| compound | space group | case | theory | remark | result |
|---|---|---|---|---|---|
| HfNb2TiO8 | Pmm2, #25 | - | PBEsol | - | DOS within ~0.4 eV of EF 0.287 states/eV per atom |
| LaIrSiN | P4/nmm, #129 | Al-for-Si substitution (AlSi), 1 in every 8 substituted | AM05 | - | DOS within ~0.4 eV of EF 0.342 states/eV per atom |
| Sn2Sb3O10 | C2/m, #12 | - | r2SCAN | doubtful: the average over energy may be far from the value at the Fermi level itself, and can even change the other way | DOS within ~0.4 eV of EF 0.185 states/eV per atom |
| Be3CuS4 | P-43m, #215 | - | HSE06 | - | DOS within ~0.4 eV of EF 0.469 states/eV per atom |
| Au4SnGeSb2 | Imma, #74 | - | optB88-vdW | - | DOS within ~0.4 eV of EF 0.418 states/eV per atom |
| SnPt3Se8 | P-3m1, #164 | neutral Pt on the Se site (PtSe) (site 1 of 4), 36 atoms/cell | optB88-vdW | - | DOS within ~0.4 eV of EF 0.136 states/eV per atom |
| Mo2GaC MAX phase | - | vanadium-for-Mo substitution, 1 in every 16 substituted | r2SCAN+SOC | - | DOS within ~0.4 eV of EF 0.564 states/eV per atom |
| Nb2Cr3Si | R-3m, #166 | neutral Cr on the Nb site (CrNb), 24 atoms/cell | PBEsol | - | DOS within ~0.4 eV of EF 0.744 states/eV per atom; M_tot per cell 0.097 μ_B; maximum spin magnetic moment on a single atom 0.166 μ_B; spin polarization around the Fermi energy 6.15 % |